r2SCAN+rVV10 gives a free-standing (101) film of 7 cation layers cut from polar orthorhombic (Pca21) ZrO2 (polar axis c, bare) (remark: not checked against measurements; it may have no barrier to the lower form; only metastable) a vacuum level step across the film (positive-polarization side minus negative-polarization side) of -1.42 eV.
r2SCAN on r2SCAN+rVV10 geometries predicts that a Pca2_1 HfO₂ (011) slab in vacuum (8 cation layers) (polar axis c, with 4 H2O taken up on each face and 1 × (H⁺ taken off on the positive face and H⁺ added on the negative face) per 37 Å² cell) (remark: not checked against measurements; some molecules are loosely bound and turn easily; sensitive to the arrangement of H) has a vacuum level step across the film (positive-polarization side minus negative-polarization side) of 1.58 eV.
r2SCAN+rVV10 gives a Pca2_1 Hf₀.₅Zr₀.₅O₂ (111) slab in vacuum (5 cation layers) (polar axis c, Hf and Zr in alternate planes, with 1 × (O²⁻ added on the positive face and O²⁻ taken off on the negative face) per 45 Å² cell) (remark: not checked against measurements; it may have no barrier to the lower form; only metastable) a vacuum level step across the film (positive-polarization side minus negative-polarization side) of 2.94 eV and an ionisation potential shift relative to the clean slab (measured from the bulk valence band maximum, averaged over the two faces) of -0.20 eV.